Computed values

CoPt3SiGe3 (Pm)
functional: AM05
density of states within about 0.2 eV of the Fermi energy: 0.312 states/eV per atom

TiRh (P4/mmm), (110) biaxial strain, ε = -1%
functional: DFT-PBE
density of states within about 0.2 eV of the Fermi energy: 1.268 states/eV per atom
mean Fermi velocity ⟨vF⟩: 3.479 10⁵ m/s
elastic strain energy: 2.264 meV/atom
average in-plane stress (tensile positive): -2.292 GPa

ordered Hf0.5Ti0.5N (P-6m2)
functional: DFT (LDA)
density of states within about 0.2 eV of the Fermi energy: 0.255 states/eV per atom

NiCu3Al4 (Pmmm)
functional: TPSS
remark: doubtful: the k-mesh, or the interpolation on it, may be too coarse
density of states within about 0.2 eV of the Fermi energy: 0.209 states/eV per atom

NbReS4 (R3m), at a pressure of 1.5 GPa
functional: DFT-PBE
density of states within about 0.2 eV of the Fermi energy: 0.591 states/eV per atom
spin polarisation near the Fermi level: 16.43 %
largest single-site spin moment (m_max): 0.252 μB

RuAl2B6 (R-3m)
functional: DFT-r2SCAN
density of states within about 0.2 eV of the Fermi energy: 0.431 states/eV per atom

1T-TiTe2 (P-3m1)
functional: PBE+D3(BJ)
density of states within about 0.2 eV of the Fermi energy: 0.476 states/eV per atom
mean Fermi velocity ⟨vF⟩: 4.550 10⁵ m/s

BaTi2HfO6 (P4/mmm)
functional: DFT-PBEsol
density of states within about 0.2 eV of the Fermi energy: 0.453 states/eV per atom